Computed values

## CsNaSn2Cl6 (R3)
DFT (r2SCAN) results
lowest zone-center optical phonon frequency (negative if imaginary): 42.73 cm-1
orientationally averaged electronic relative permittivity εr,∞: 3.137
n_avg (long-wavelength limit, mean over directions): 1.771
extraordinary minus ordinary refractive index: -0.027

## Sr2YLuAg2Se6 (Cm, no. 8)
DFT (PBEsol) results
lowest zone-center optical phonon frequency (negative if imaginary): 16.56 cm-1